compound  symmetry  functional  remark  energy of mixing from Y4As2Se3 and Y4P2Se3 in the P-6m2 structure [meV/atom]
Y4AsPSe3  P-6m2  LDA  doubtful: the cell and its end members may not have kept one structure  -4.528